First-principles data

Within DFT (PBEsol), the band of the bend of OH bonded to Si (mixed with the Si-O stretch of OH bonded to Si; motion of the slab's own bonds; the higher in wavenumber of 2 such; one mode per cell) at the reacting site before the step O-SiMe3* + [AlMe2(OiPr)]2 → O-Al2Me3(OiPr)2* + SiMe4 (earlier: SiMe3(NMe2) binds at O-H and loses NMe2 as HNMe2) on α-cristobalite SiO2(101) with 4.9 single silanols per nm² (1.6 nm² cell) (remark: not checked against measurements; rough, from few k-points) is found to have a per-cell infrared absorption intensity summed over x and y in the surface plane of 15 km/mol.

The band of the in-plane vibration of H bonded to three Cu (2 modes per cell) at the reacting site after the step EtSH → SEt* + H* (EtSH dissociates at a bond to H) on adsorbate-free Cu(111) (cell area 0.9 nm²) was studied in rev-vdW-DF2 (remark: not checked against measurements; the product may have lower forms), where its IR band intensity per simulation cell (electric field along the surface normal) equals 0.1 km/mol.

Within DFT (PBEsol), the band of the bend of OH bonded to two Hf and Mo (mixed with the bend of OH bonded to two Hf; the higher in wavenumber of 2 such; one mode per cell) at the reacting site after the step O-H* + MoO2Cl2 → O-MoO2Cl* + HCl on hydroxylated monoclinic HfO2(001), with 7.6 bridging OH per nm² (1.1 nm² cell) (remark: not checked against measurements; the product may have lower forms; rough, from few k-points) is found to have a per-cell infrared absorption intensity summed over x and y in the surface plane of 28 km/mol.

Within rev-vdW-DF2, the band of the rock of CH2 bonded to C and Zn (one mode per cell) at the reacting site after the step ZnEt2 → ZnEt* + Et* on adsorbate-free Ru(0001) (cell area 1.0 nm²) (remark: not checked against measurements; the product may have lower forms) is found to have an IR band intensity per simulation cell (electric field along the surface normal) of 0.0 km/mol.